Computed values

compound, case, functional, remark, log10 of the unblocked reaction probability per gas-surface encounter at 300 °C (no blocking by the layer)
conversion of adsorbed HCOOH to adsorbed COOH plus adsorbed hydrogen on Ru(0001) covered beforehand by 1.3 DMPD per nm², "1.59 nm² cell, dmpd: 2,4-dimethylpentadienyl", harmonic transition-state theory on optB88-vdW//rev-vdW-DF2, the same calculation in rev-vdW-DF2 missed its lab check on clean surfaces' barriers; the saddle has no imaginary mode on a rigid slab; any barrier to entering the layer is left out, -0.1
the reaction MoO2I2* → MoOI2* + O* on Mo(321) precovered with 10.8 H per nm², 1.11 nm² cell, harmonic transition-state theory on optB88-vdW//rev-vdW-DF2, "the same calculation in rev-vdW-DF2 missed its lab check on clean surfaces' barriers; the layer rearranges into a higher form than its reference, and a lower one may exist; may be too fast, as any rise to the separated fragments isn't counted", 0.0
elementary step CH3CH2OH* → CH2CH2OH* + H* on the Rh(111) surface precovered by 2.5 Me-amd nm⁻², "1.57 nm² cell, Me-amd: N,N'-dimethylacetamidinate", harmonic transition-state theory on rev-vdW-DF2, this method missed its lab check on clean surfaces' barriers; any barrier to entering the layer is left out, -3.6
surface reaction H2O(ads) → OH(ads) + H(ads) on Ir(211) precovered with 1.6 ethylcyclopentadienyl groups per nm², 1.82 nm² surface supercell, harmonic transition-state theory on RPBE//rev-vdW-DF2, any barrier to entering the layer is left out, -4.6